Computed values

[r2SCAN] interstitial O near the interface of monoclinic HfO2(001) on amorphous SiO2, 5.2 Å into the amorphous SiO2 from interface 2, bonded to 1 O + 2 Si at charge +1, bonded to 2 Si at charge -2 (remark: one site in one model; the defect moves or rebonds away from this site; not converged with the cell's size; the same calculation in HSE06 missed its lab check): effective correlation energy U (charge -1) = -0.91 eV
[r2SCAN with HSE06 band edges] cubic ZnS, In dopant on a Zn site (InZn), with the pure elements as reservoirs (remark: not checked against measurements): formation energy with Fermi level in mid gap = 0.76 eV, most stable charge with Fermi level in mid gap = 1 e